First-principles data

crystal; symmetry; case; functional; average frequency-normalised phonon broadening at 300 K from Boltzmann transport in r2SCAN+U with a modified mass for one element [%]; interband tunnelling share of the lattice thermal conductivity at 300 K (Boltzmann equation, r²SCAN+U, modified mass for one element) [%]; 4ph share of the total scattering rate of heat-carrying phonons at 300 K (r2SCAN+U phonon BTE, mass substitution on one element) [%]; phonon mean free path at 50% cumulative lattice thermal conductivity at 300 K (BTE, r2SCAN+U, one element's mass changed) [nm]
KGdCuO₃; C2/m, no. 12; temperature: 300, mass of: K, mass: 132.9; Boltzmann equation in r2SCAN+U, with K's mass set to 132.9; 2.16; 5.74; 8.4; 29.8